Computed values

Within HSE06 ΔSCF on r²SCAN geometries, a Zn atom (with a share of the trapped electrons; neighbours O at 1.94, 2.10 and 2.41 Å; nearest metal Ga at 2.43 Å; 2.78 Å from the defect) at interstitial H (charge -1; as a hydroxyl; nearest metals In at 2.6 Å, Zn at 2.8 Å, In at 2.8 Å, In at 2.9 Å and In at 3.0 Å) in amorphous indium gallium zinc oxide with an atomic ratio of In:Ga:Zn = 3:1:1 (remark: not checked against measurements; a learned potential made the glass; it may ionize in a larger cell; metals trap two of the electrons, and in HSE06 such forms are almost never as stable as charge +1; includes a lasting rearrangement of the glass; without the cell's charged background, about 0.2 eV higher per unit of positive charge) is found to have a Zn 2p core-level shift (CLS) from the mean Zn binding energy in the pristine film of -0.04 eV. AlH2(acetylacetonate) adsorbed on Al-terminated NiAl(100) (acac: acetylacetonate) was studied in r²SCAN+rVV10//rev-vdW-DF2 (remark: the same calculation in rev-vdW-DF2 missed its lab check; a bond is so stretched that an adsorbate may be little more than its pieces), where its adsorption energy (negative values indicate binding) equals -4.03 eV and its formation energy taking Al(s), CH4(g), H2O(g) and H2(g) as the reference states equals 0.90 eV. Within r2SCAN, an O atom (bonded to 2 In and 2 Zn; 3.56 Å from the defect) at an O vacancy holding two H (charge 0; as two H on metals; the missing O was bonded to 1 In and 3 Zn; nearest metals Zn at 1.9 Å, Zn at 2.0 Å, In at 2.1 Å, Zn at 2.7 Å and Zn at 2.9 Å) in amorphous In-Zn oxide (In:Zn = 1:2) (remark: such values missed their lab check; a learned potential made the glass) is found to have a ¹⁷O quadrupolar coupling constant C_Q of -2.30 MHz and a quadrupolar asymmetry of 0.41. Within HSE06 ΔSCF on r²SCAN geometries, a lanthanum–vacancy defect pair (La_Ca–Vac_Ca) in fluorite calcium fluoride (charge -1, atom: F with 1 La at 2.30 Å and 2 Ca at 2.30 Å, 2.3 Å from the defect) (remark: such values missed their lab check, which had only other elements) is found to have a ΔBE(F 1s) vs. defect-free bulk of -0.45 eV. Within PW6B95-D3(BJ)//ωB97X-D3(BJ), the encounter complex of the gas-phase protolysis ZnCl2 + (CH3)3CNH2 → Zn((CH3)3CNH)Cl + HCl (spin-zero state) (remark: not checked against measurements) is found to have a H(298 K) − ΣH(free reactants, 298 K) of -106.3 kJ/mol. Within harmonic transition-state theory on optB88-vdW//rev-vdW-DF2, the reaction SiH3CH3* → CH3* + SiH3* on Si-terminated PtSi(011) (axes b < a < c) precovered with 17.7 Pt per nm² (1.58 nm² of surface per periodic cell) (remark: the same calculation in rev-vdW-DF2 missed its lab check on clean surfaces' barriers; a bond is so stretched that an adsorbate may be little more than its pieces; only an estimate, as no saddle converged) is found to have a log₁₀(k_−1/s⁻¹), reverse step, per site with θ = 1 for each reacting adsorbate, T = 300 °C of -5.2. The etch step (*N)(*O)2Si(NH2) + HF(g) + NH3(g) → (*O)2SiF(NH2) + *NH + NH3(g) (HF breaking the Si-N back bond, with NH3 as the proton's relay) on amorphous Si2N2O surface bearing 1.7 NH2 groups, 3.4 OH groups and 3.4 NH groups per square nanometer (at the silicon atom that originally has 1.63 and 1.64 Å Si-O bonds and 1.71 and 1.72 Å Si-N bonds, losing the 1.72 Å bond, 1.18 nm² per cell) was studied in r²SCAN+rVV10 (remark: one patch of a glass that a learned potential made; one site of one small amorphous model; the surface is metastable, as it has a lower form), where its energy of the highest occupied state of the initial slab, referenced to vacuum equals -5.58 eV and its lowest unoccupied level of the slab relative to the vacuum level before reaction equals -1.15 eV. A germanium–zinc defect pair (Ge_Al–Zn_Al) in alpha-alumina (R-3c) (charge +1, spin 1/2, about C1 symmetry, nucleus: Al with 6 O at 1.85 to 1.95 Å, 1.86 Å from the atom with the most spin) was studied in HSE06 (remark: the isotropic part lacks core polarization), where its aluminum-27 A-tensor principal value closest to zero equals -10.4 MHz, its ²⁷Al principal hyperfine constant A_ii (middle in magnitude) equals -10.4 MHz and its principal ²⁷Al hyperfine coupling of largest magnitude equals -11.7 MHz. The etch step (*O)SiF3 + HF(g) + H2O(g) → *OH + H2O(g) + SiF4(g) (HF breaking the last Si-O back bond, with H2O as the proton's relay; once the site has reacted with 2 HF) on a-SiO2 with a free-OH surface coverage of 1.4 groups/nm² (at the silicon atom originally bound to fluorine at 1.56, 1.57 and 1.58 Å and to oxygen at 1.59 Å, with the 1.59 Å bond being cleaved, 1.45 nm² slab model) was studied in r²SCAN+rVV10 (remark: not checked against measurements; one patch of a glass that a learned potential made; one site of one small amorphous model; the surface is metastable, as it has a lower form), where its E_coads (both molecules before reaction, negative when bound) equals -1.40 eV, its ΔE (separated reactants → separated products) equals 0.00 eV, its ΔE (separated reactants → adsorbed products) equals -1.29 eV and its energy required to desorb both gaseous products equals 1.29 eV. A vacancy–hydrogen defect pair (Vac_Ga–H_i) in zinc blende gallium arsenide (total magnetization (μB): 2 for q = 0, 1 for q = -1) was studied in HISS (remark: the spin is unsure; such values missed their lab check), where its reorganisation energy λ for q = 0, starting at the q = -1 equilibrium geometry equals 0.23 eV, its Huang–Rhys factor for lattice relaxation after the charge-state change -1 → 0, evaluated in charge state 0 equals 19, its effective vibrational energy ħΩ of the charge 0 state along the 0/-1 configuration coordinate equals 12 meV, its reorganisation energy λ for q = -1, starting at the q = 0 equilibrium geometry equals 0.36 eV, its Huang–Rhys factor for lattice relaxation after the charge-state change 0 → -1, evaluated in charge state -1 equals 25 and its effective vibrational energy ħΩ of the charge -1 state along the 0/-1 configuration coordinate equals 14 meV. a single Ti adatom at a B step (with a triangular microfacet) of Cu(111) was studied in transition-state theory on RPBE with r²SCAN+rVV10's prefactor (remark: the same calculation in r2SCAN+rVV10 missed its lab check on barriers; only a scale, as the barrier is under 3 kT), where its adatom jump rate per path on the terrace at 25 °C equals 7.2e+11 s⁻¹, its adatom jump rate per path on the terrace at 100 °C equals 8.6e+11 s⁻¹, its adatom jump rate per path on the terrace at 250 °C equals 1.1e+12 s⁻¹ and its adatom jump rate per path on the terrace at 400 °C equals 1.2e+12 s⁻¹. Within r2SCAN, Bi on Ge's site next to interstitial H in diamond-cubic Ge (Fd-3m) (at the measured lattice, charge 0, C3v symmetry, local vibrational mode: the 2nd highest of 2, a bend or wag of H across its bond to Ge, 2-fold degenerate) (remark: the cell may be too small) is found to have a ν_harm of 744 1/cm, a vibrational wavenumber in the harmonic approximation using a cell with 64 sites and a single k point of 753 1/cm and a harmonic vibrational frequency of the deuterated defect (H → D) of 528 1/cm. An F atom (in C4F2; bonded to C; F-C 1.38 Å) of reacted hexafluorobutadiene (split into 4 × F (on Ta) and C4F2 (on Ta)) on bare (110)-oriented tantalum surface (0.81 nm⁻² coverage) was studied in PBEsol ΔSCF on r²SCAN+rVV10 geometries (remark: its lab check passed, but had no case like this; other products may be lower), where its binding energy of the F 1s photoemission line (zero at the Fermi level, calibrated using one measured line) equals 685.32 eV. An F atom (bonded to C; one of 2 alike) of intact adsorbed CHF3 on fluorinated (-111) facet of m-HfO2 (θ_F = 18.3 nm⁻²) (0.76 nm⁻² coverage) was studied in HSE06 ΔSCF on r²SCAN+rVV10 geometries (remark: not checked against measurements; the surface is metastable, as it has a lower form), where its F 1s binding energy shift relative to F bonded to C in gas-phase CHF3 equals -0.13 eV. A Ga atom (bonded to 6 O; 3.44 Å from the defect) at an O vacancy holding two H (charge 0; as two H on metals; the missing O was bonded to 3 Ga; nearest metals Ga at 1.8 Å, Ga at 1.9 Å, Ga at 2.0 Å, Ga at 2.8 Å and Ga at 3.2 Å) in Ga2O3 (amorphous) was studied in r2SCAN (remark: such values missed their lab check; a learned potential made the glass), where its ⁷¹Ga quadrupolar coupling constant C_Q equals 15.4 MHz and its quadrupolar asymmetry equals 0.76. Within HSE06 on r²SCAN geometries, an In atom (bonded to 4 O; 3.34 Å from the defect) at an O vacancy (charge +2; the missing O was bonded to 3 Ga; nearest metals Ga at 2.3 Å, Ga at 2.3 Å, Ga at 2.9 Å, Zn at 3.0 Å and Ga at 3.0 Å) in amorphous indium gallium zinc oxide with an atomic ratio of In:Ga:Zn = 1:4:1 (remark: such values missed their lab check, which had only other elements; a learned potential made the glass; includes a lasting rearrangement of the glass) is found to have an indium-115 quadrupolar coupling C_Q of -190 MHz. A surface Ta atom (bonded to 5 N, and to Cl and Zr of the adsorbate; 0.5 Å below the adsorbate-free surface's top heavy atom; one of 2 alike) beside intact adsorbed ZrCl4 on bare cubic TaN(100), distorted (coverage 0.65 per nm²) was studied in r²SCAN ΔSCF on r²SCAN+rVV10 geometries (remark: its lab check passed, but had no case like this; the thin slab distorts; the surface is metastable, as it has a lower form; the slab is probably too thin, so it may be 0.4 eV off; its calibration, in a metal, may not carry over), where its binding energy of the Ta 4f7/2 photoemission line (zero at the Fermi level, calibrated using one measured line) equals 23.82 eV. An O atom (bonded to 3 In at 2.11 to 2.14 Å) in amorphous In-Zn oxide (In:Zn = 5:1) (defect-free, quenched sample 6) was studied in r²SCAN with semicore states (remark: such values missed their lab check; a learned potential made the glass), where its ¹⁷O quadrupolar coupling constant C_Q equals 4.76 MHz. Within ωB97M-V//ωB97X-D3(BJ), the gas-phase reaction Hf(CH3O)(MeCp)2(CH3) + SiH(NH2)3 → HfH(CH3O)(MeCp)(CH3) + Si(NH2)3(cyclo[C(CH3)CHCHCHCH]) (second reactant: a molecular model of a hydride on nitride; surface modeled: silicon nitride) (remark: not checked against measurements) is found to have a ΔH_rxn at 298 K of 162.0 kJ/mol, a Gibbs free energy of the products relative to the reactants at 100 °C and 1 bar of 146.0 kJ/mol, a Gibbs free energy of the products relative to the reactants at 200 °C and 1 bar of 142.3 kJ/mol, a Gibbs free energy of the products relative to the reactants at 300 °C and 1 bar of 138.7 kJ/mol and a Gibbs free energy of the products relative to the reactants at 400 °C and 1 bar of 135.0 kJ/mol. Cadmium diffusion via vacancies in Ti3SiC2 (titanium silicon carbide) (P63/mmc) (substituting for Si, as a complex with a vacant Si site) was studied in r2SCAN (remark: this method missed its lab check), where its extrinsic diffusion activation energy (fixed vacancy concentration) equals 0.84 eV. Within r²SCAN+rVV10//rev-vdW-DF2, SiH3SiH2SiH2 adsorbed on Si-terminated tetragonal MoSi2(112) precovered with 6.5 Br per nm² (1.24 nm² cell) (remark: the same calculation in rev-vdW-DF2 missed its lab check on clean surfaces; the surface itself rearranges; the layer rearranges into a higher form than its reference, and a lower one may exist; the layer has a lower arrangement that the search missed) is found to have a formation energy (reference species: SiH4(g), H2(g)) of -0.16 eV and a coverage-induced change in adsorption energy from the clean surface (positive if weaker) of 0.89 eV. Within r²SCAN+rVV10 on r²SCAN geometries, one impact of a neutral 5 eV O atom on rearranged form of amorphous Si3N4 with NH2 and NH (incident along the normal, on a line that passes 1.12 Å from N 4.2 Å below the top and 0.41 Å from Si 5.2 Å below the top, slab at 0 K) (remark: not checked against measurements; one trajectory, not a mean; a learned potential made the glass) is found to have a permanent energy change from the O impact (relaxed slab with the O and any ejected species at rest, vs. untouched slab and free projectile) of -1.56 eV. Within LC-ωPBE-D3(BJ)/SMD//B3LYP-D4, the aqueous-phase attack of the HF2⁻ ion that cleaves the Si–N bond of Si(NHSiH3)2(OH)-NHSiH3 (a cluster representing silicon nitride) (3 additional explicit water molecules, 1 M etchant, associative mechanism) (remark: this method missed its lab check) is found to have a Gibbs free energy of the second intermediate (adduct) relative to the separated reactants at 25 °C of 5.9 kJ/mol and a G(INT3, adduct) − G(separated reactants) at 25 °C of 3.2 kJ/mol. A surface Al atom (bonded to 3 N, and to C of the adsorbate; level with the adsorbate-free surface's top heavy atom; one of 2 alike) beside adsorbed RuCp2 (with a ligand detached from its metal) on bare (10-10) face of AlN (1.08 nm⁻² coverage) was studied in r²SCAN ΔSCF on r²SCAN+rVV10 geometries (remark: its lab check passed, but had no case like this; partly dissociated, with a bond stretched by over 18%), where its XPS chemical shift of Al 2p3/2 from the substrate component equals 0.39 eV, its Al 2p3/2 XPS shift due to initial-state effects, measured from the substrate's own peak equals 0.49 eV and its final-state component of the Al 2p3/2 CLS (referenced to the substrate line) equals -0.10 eV. the reaction CH2C(OH)CHCO* → CH2C(O)CHCO* + H* on Rh(100) was studied in RPBE//rev-vdW-DF2 (remark: not checked against measurements), where its reaction energy for separately adsorbed reactants and products equals -0.43 eV. Cadmium on a lattice site in diamond (carbon) (charge 0, spin 1, about C3v symmetry, nucleus: C with 4 C at 1.48 to 1.56 Å, 1.48 Å from the atom with the most spin, mean of 3 alike) was studied in HSE06, where its A(¹³C) principal value (smallest in magnitude) equals -7.88 MHz, its principal ¹³C hyperfine coupling constant of intermediate magnitude equals -9.51 MHz, its A(¹³C) principal value (largest in magnitude) equals -10.1 MHz and its core polarisation term of the ¹³C isotropic HFCC equals 0.71 MHz. HCOOH(a) → HCOO(a) + H(a) on the Ru(0001) surface with a preadsorbed oxygen density of 5.9 atoms/nm² (1.02 nm² of surface per periodic cell) was studied in harmonic transition-state theory on RPBE//rev-vdW-DF2 (remark: any barrier to entering the layer is left out), where its log10 of the reactive sticking coefficient at 300 °C, neglecting site blocking by the layer equals -5.8. Within TASK, a Si vacancy near the interface of SiO2 on Si(001) (model 3) (3.4 Å into the Si from interface 1, at a site bonded to 4 Si) (remark: one site in one model; shallow levels aren't counted; a nearby site is lower; a lower state of another sort isn't counted; includes a wider rearrangement of the stack) is found to have an energetically favored charge state with E_F at the VBM of silicon of 0.00 e and a defect charge state with the Fermi level at the Si conduction band edge of -1 e. Within r²SCAN+rVV10, Hf(NMe2)4 adsorbed on fluorinated hexagonal La2O3(0001), with 15.0 F per nm² (undissociated, 0.83 molecules/nm²) (remark: one of several forms of this termination; the surface is metastable, as it has a lower form) is found to have a shortest bond from adsorbate N to surface La of 2.63 Å, a shortest bond from adsorbate Hf to surface F of 2.34 Å, a largest change in d(Hf–N) from the free to the adsorbed molecule of 0.117 Å, a largest change in d(C–N) from the free to the adsorbed molecule of 0.027 Å and a largest change in d(C–H) from the free to the adsorbed molecule of -0.011 Å. Within r²SCAN ΔSCF on r²SCAN+rVV10 geometries, a surface Ti atom (bonded to 5 O, and to O of the adsorbate; 0.7 Å below the adsorbate-free surface's top heavy atom) beside intact adsorbed acetone on bare anatase TiO2(101) (coverage 0.86 per nm²) (remark: its calibration, in a metal, may not carry over; less sure for a transition metal in a compound) is found to have a Ti 2p3/2 core-level binding energy (CLBE, from the surface's pre-adsorption vacuum level, aligned to one measured peak) of 463.47 eV. Within PBEsol at r²SCAN's lattice, Be on In's site next to P on In's site in zinc-blende InP (F-43m) (charge +1, Cs symmetry, local vibrational mode: the 2nd highest of 14 found about its light atoms) (remark: further local modes may be missing; the cell may be too small) is found to have a vibrational wavenumber in the harmonic approximation using a cell with 64 sites and a single k point of 452 1/cm. Within RPBE, diffusion of the interstitial N along the coincidence interface of Al3Sc(111) with Ru(0001) (3:13 lattice match, 16.1° rotation, strains of 2.7% and 2.7% in Ru) (remark: the same calculation in r2SCAN missed its lab check; an idealized interface) is found to have a segregation energy referenced to the identical defect in bulk Al3Sc (negative values favor segregation) of -0.59 eV.